First-principles data

transition-state theory on optB88-vdW//r2SCAN+rVV10 gives the reaction [C4H10O3P]* + Mo(cht)(CO)3 → [C4H10O3P]Mo(cht)(CO)2* + CO (Mo(cht)(CO)3 = tricarbonyl(cycloheptatriene)molybdenum) at a full inhibitor layer of butylphosphonic acid (bound by BuPO3H2 + OH* → PC4H10O3* + H2O; 3.4 per nm²) on amorphous SiO₂ surface with an OH density of 4.1 nm⁻² (lateral cell area 1.45 nm², under 10 Pa of gas) (remark: not checked against measurements; a spectator ligand has slipped on or left its metal; an unconfirmed saddle; one patch of a glass that a learned potential made; the separated products may be too high; the slab has a lower form; with estimated vibrations) a log10(r_net / s⁻¹) per site at 150 °C, competing reactions neglected of -12.7, a log10(r_net / s⁻¹) per site at 250 °C, competing reactions neglected of -10.2 and a log10(r_net / s⁻¹) per site at 350 °C, competing reactions neglected of -8.6.